Within r2SCAN, AlIn3SbTe3 (Immm) (remark: doubtful: the cell and its end members may not have kept one structure) is found to have an alloy formation enthalpy from the I4/mmm parent compounds In₄SbTe₃ and Al₄SbTe₃ of 15.72 meV/atom.